First-principles data

A Ga atom (bonded to 4 O; 3.68 Å from the defect) at an O vacancy holding one H (charge -1; as H on metal; the missing O was bonded to 2 In, 1 Ga and 1 Zn; nearest metals In at 1.7 Å, Ga at 2.0 Å, In at 2.4 Å, Zn at 2.7 Å and Zn at 3.4 Å) in underdense amorphous InGaZnO$_4$ of density 4.75 g/cm³ was studied in HSE06 on r²SCAN geometries (remark: such values missed their lab check; a learned potential made the glass; it may ionize in a larger cell; metals trap two of the electrons, and in HSE06 such forms are almost never as stable as charge +1), where its C_Q(⁷¹Ga) equals 22.7 MHz.

A Ga atom (bonded to 5 O; 2.79 Å from the defect) at an O vacancy with one H 2.7 Å away (charge -1; as H on metal; the missing O was bonded to 1 In and 2 Ga; the metals nearest to the vacant site are Ga at 0.8 Å, In at 2.3 Å, Ga at 2.8 Å, Ga at 3.2 Å and Ga at 3.5 Å) in amorphous InGaO_x (In/Ga = 1/2) was studied in r²SCAN (remark: such values missed their lab check; a learned potential made the glass; metals trap two of the electrons, and in HSE06 such forms are almost never as stable as charge +1), where its C_Q(⁷¹Ga) equals 8.7 MHz and its quadrupole asymmetry parameter η equals 0.75.

A Ga atom (with a share of the trapped electrons; neighbours O at 1.89, 1.98 and 2.02 Å; nearest metal Ga at 2.52 Å; 1.69 Å from the defect) at an O vacancy (charge 0; the missing O was bonded to 3 Ga; nearest metals Ga at 1.4 Å, Ga at 1.7 Å, Ga at 2.3 Å, Ga at 3.3 Å and Ga at 3.4 Å) in a-Ga$_2$O$_3$ was studied in HSE06 on r²SCAN geometries (remark: such values missed their lab check; a learned potential made the glass; includes a lasting rearrangement of the glass; the sign means little, as η is near 1), where its C_Q(⁷¹Ga) equals -18.3 MHz and its quadrupole asymmetry parameter η equals 0.99.

A Ga atom (bonded to 4 O; 3.80 Å from the defect) at interstitial H (charge -1; as H on metal; nearest metals Ga at 1.7 Å, In at 2.1 Å, Zn at 3.5 Å, Ga at 3.6 Å and Ga at 3.8 Å) in amorphous mixed oxide of indium, gallium and zinc in the atomic proportions 1:2:1 was studied in LAK on r²SCAN geometries (remark: such values missed their lab check; a learned potential made the glass; usually not the lowest form at this charge; includes a lasting rearrangement of the glass), where its C_Q(⁷¹Ga) equals -16.6 MHz.

A Ga atom (bonded to 4 O; 3.64 Å from the defect) at an O vacancy (charge 0; the missing O was bonded to 1 In, 1 Ga and 2 Zn; nearest metals Zn at 1.7 Å, In at 1.7 Å, Zn at 1.8 Å, Ga at 2.4 Å and Ga at 3.6 Å) in amorphous mixed oxide of indium, gallium and zinc in the atomic proportions 1:4:1 was studied in LAK on r²SCAN geometries (remark: such values missed their lab check; a learned potential made the glass), where its C_Q(⁷¹Ga) equals 11.4 MHz.

Within r²SCAN with semicore states, a Ga atom (bonded to 5 O at 1.86 to 2.14 Å) in amorphous InGaO_x (In/Ga = 1/5) (quenched, defect-free, sample ID 6) (remark: such values missed their lab check; a learned potential made the glass) is found to have a C_Q(⁷¹Ga) of -17.0 MHz.

A Ga atom (bonded to 5 O at 1.84 to 2.11 Å) in amorphous Ga-Zn oxide (Ga:Zn = 1:5) (defect-free, quenched sample 3) was studied in r²SCAN with semicore states (remark: such values missed their lab check; a learned potential made the glass), where its C_Q(⁷¹Ga) equals 8.5 MHz.

Within HSE06 on r²SCAN geometries, a Ga atom (bonded to 4 O; 2.95 Å from the defect) at interstitial H (charge +1; as a hydroxyl; nearest metals Ga at 2.3 Å, Zn at 2.3 Å, Ga at 2.7 Å, Ga at 3.0 Å and Ga at 3.6 Å) in amorphous GaZnO_x (Ga/Zn = 5/1) (remark: such values missed their lab check; a learned potential made the glass) is found to have a C_Q(⁷¹Ga) of 22.9 MHz.

A Ga atom (bonded to 4 O; 3.98 Å from the defect) at an O vacancy holding two H (charge +2; as one H on metal and a hydroxyl; the missing O was bonded to 1 Ga and 2 Zn; nearest metals Ga at 1.7 Å, Zn at 2.1 Å, Zn at 2.1 Å, Zn at 2.9 Å and Zn at 3.8 Å) in amorphous GaZnO_x (Ga/Zn = 1/1) was studied in r²SCAN (remark: such values missed their lab check; a learned potential made the glass), where its C_Q(⁷¹Ga) equals 13.7 MHz and its quadrupole asymmetry parameter η equals 0.85.

Within LAK on r²SCAN geometries, a Ga atom (bonded to 4 O; 3.18 Å from the defect) at interstitial H (charge -1; as a hydroxyl; nearest metals Zn at 2.4 Å, In at 2.7 Å, In at 3.1 Å, Ga at 3.1 Å and Ga at 3.2 Å) in amorphous mixed oxide of indium, gallium and zinc in the atomic proportions 4:1:1 (remark: such values missed their lab check; a learned potential made the glass; it may ionize in a larger cell; metals trap two of the electrons, and in HSE06 such forms are almost never as stable as charge +1; includes a lasting rearrangement of the glass) is found to have a C_Q(⁷¹Ga) of 17.3 MHz.

A Ga atom (bonded to 4 O; 2.92 Å from the defect) at an O vacancy (charge +2; the missing O was bonded to 1 In and 2 Ga; nearest metals In at 2.2 Å, Ga at 2.4 Å, Ga at 2.8 Å, Ga at 2.9 Å and Zn at 3.0 Å) in amorphous mixed oxide of indium, gallium and zinc in the atomic proportions 1:3:2 was studied in LAK on r²SCAN geometries (remark: such values missed their lab check; a learned potential made the glass; the sign means little, as η is near 1), where its C_Q(⁷¹Ga) equals 19.4 MHz.

Within r²SCAN with semicore states, a Ga atom (bonded to 4 O at 1.83 to 1.94 Å) in amorphous GaZnO_x (Ga/Zn = 2/1) (quenched, defect-free, sample ID 3) (remark: such values missed their lab check; a learned potential made the glass) is found to have a C_Q(⁷¹Ga) of 22.8 MHz.

Within r²SCAN, a Ga atom (bonded to 5 O; 2.43 Å from the defect) at interstitial H (charge +1; as a hydroxyl; nearest metals Ga at 2.4 Å, Ga at 2.4 Å, Ga at 2.4 Å, In at 2.8 Å and In at 2.9 Å) in amorphous InGaO_x (In/Ga = 2/1) (remark: such values missed their lab check; a learned potential made the glass) is found to have a C_Q(⁷¹Ga) of 30.9 MHz and a quadrupole asymmetry parameter η of 0.62.

Within LAK on r²SCAN geometries, a Ga atom (with a share of the trapped electrons; neighbours O at 1.89, 2.01 and 2.04 Å; nearest metal Zn at 2.61 Å; 1.65 Å from the defect) at an O vacancy holding one H (charge -1; as H on metal; the missing O was bonded to 1 Ga and 3 Zn; nearest metals Ga at 1.7 Å, Zn at 1.9 Å, Zn at 2.1 Å, Zn at 2.3 Å and Ga at 3.5 Å) in amorphous Ga-Zn oxide (Ga:Zn = 1:2) (remark: such values missed their lab check; a learned potential made the glass; metals trap two of the electrons, and in HSE06 such forms are almost never as stable as charge +1) is found to have a C_Q(⁷¹Ga) of -28.7 MHz and a quadrupole asymmetry parameter η of 0.68.

A Ga atom (bonded to 4 O; 2.55 Å from the defect) at interstitial H (charge -1; as a hydroxyl; nearest metals Zn at 2.3 Å, Ga at 2.5 Å, In at 2.7 Å, In at 3.0 Å and Ga at 3.1 Å) in amorphous In-Ga-Zn oxide (In:Ga:Zn = 2:3:1) was studied in HSE06 on r²SCAN geometries (remark: such values missed their lab check; a learned potential made the glass; it may ionize in a larger cell; metals trap two of the electrons, and in HSE06 such forms are almost never as stable as charge +1; includes a lasting rearrangement of the glass), where its C_Q(⁷¹Ga) equals 13.5 MHz.

Within r²SCAN, a Ga atom (bonded to 4 O; 3.64 Å from the defect) at interstitial H (charge -1; as H on metal; nearest metals Ga at 1.7 Å, In at 1.8 Å, Ga at 2.7 Å, In at 3.1 Å and Ga at 3.3 Å) in amorphous In-Ga oxide (In:Ga = 1:1) (remark: such values missed their lab check; a learned potential made the glass; usually not the lowest form at this charge; includes a lasting rearrangement of the glass; the sign means little, as η is near 1) is found to have a C_Q(⁷¹Ga) of -21.1 MHz and a quadrupole asymmetry parameter η of 0.90.

A Ga atom (bonded to 4 O; 3.56 Å from the defect) at an O vacancy holding two H (charge 0; as two H on metals; the missing O was bonded to 1 Ga and 3 Zn; nearest metals Ga at 1.6 Å, Zn at 2.1 Å, Zn at 2.2 Å, Zn at 2.7 Å and Zn at 3.4 Å) in amorphous mixed oxide of indium, gallium and zinc in the atomic proportions 1:3:6 was studied in LAK on r²SCAN geometries (remark: such values missed their lab check; a learned potential made the glass; the sign means little, as η is near 1), where its C_Q(⁷¹Ga) equals -14.6 MHz.